Simulation summary

B2GP-PLYP-D3(BJ)//ωB97X-D3(BJ) run on gas-phase dissociative ionization e⁻ + nPrCOOH → CH3CH2CHC(O)OH⁺ (rearranged) + H + 2 e⁻, parent molecule: butyric acid (remark: this method's mean absolute error is over its lab check's limit) finished: thermochemical threshold energy at 0 K = 10.54 eV
ωB97M-V//ωB97X-D3(BJ) run on the gas-phase ion-pair formation e⁻ + CF3CO → CF3⁻ + CO⁺ + e⁻, parent molecule: trifluoroacetyl radical (remark: not checked against measurements) finished: thermochemical threshold energy at 0 K = 12.65 eV
PBE0-D3(BJ)//ωB97X-D3(BJ) run on gas-phase dissociative ionization e⁻ + InMe(nBu) → InMe⁺ + nBu + 2 e⁻ (remark: not checked against measurements) finished: thermochemical threshold energy at 0 K = 8.21 eV
r²SCAN-D4//ωB97X-D3(BJ) run on gas-phase ion-pair dissociation e⁻ + CrOF₃ → CrF₃⁺ + O⁻ + e⁻ (remark: not checked against measurements) finished: thermochemical threshold energy at 0 K = 13.99 eV
B2GP-PLYP-D3(BJ)//ωB97X-D3(BJ) run on gas-phase dissociative electron attachment e⁻ + MoO2(acac) → MoO2⁻ + acac, acac: acetylacetonato (remark: not checked against measurements) finished: thermochemical threshold energy at 0 K = 3.50 eV
B2GP-PLYP-D3(BJ)//ωB97X-D3(BJ) run on dissociative electron attachment to gas-phase MoF₅(NCO) yielding MoF₄(NCO)⁻ + F (remark: not checked against measurements) finished: thermochemical threshold energy at 0 K = 0.15 eV
r²SCAN-D4//ωB97X-D3(BJ) run on gas-phase dissociative ionization e⁻ + MoCl4(OMe) → MoCl3(OMe)⁺ + Cl + 2 e⁻ (remark: not checked against measurements) finished: thermochemical threshold energy at 0 K = 10.44 eV
B2GP-PLYP-D3(BJ)//ωB97X-D3(BJ) run on gas-phase dissociative electron attachment e⁻ + nHexNH2 → NH2CH2CH2CH2CH2⁻ + C2H5, parent molecule: hexylamine (remark: not checked against measurements) finished: thermochemical threshold energy at 0 K = 3.49 eV
r²SCAN-D4//ωB97X-D3(BJ) run on the gas-phase dissociative ionization e⁻ + C2F5CN → C2F5 + CN⁺ + 2 e⁻, parent molecule: pentafluoropropionitrile finished: thermochemical threshold energy at 0 K = 18.42 eV
r²SCAN-D4//ωB97X-D3(BJ) run on dissociative ionization of gaseous PtH₂ into PtH + H⁺ + 2 e⁻ by electron impact (remark: not checked against measurements; includes a large, rough spin-orbit shift) finished: thermochemical threshold energy at 0 K = 16.81 eV
PBE0-D3(BJ)//ωB97X-D3(BJ) run on dissociative ionization of gaseous As(NH₂)₃ by electron impact to give As(NH₂)₂ + NH₂⁺ + 2 e⁻ (remark: not checked against measurements) finished: thermochemical threshold energy at 0 K = 13.99 eV
CCSD(T)//ωB97X-D3(BJ) run on gas-phase ion-pair formation e⁻ + isoprene → CH2CHCCH2⁺ + CH3⁻ + e⁻, parent molecule: 2-methyl-1,3-butadiene (remark: not checked against measurements) finished: thermochemical threshold energy at 0 K = 11.39 eV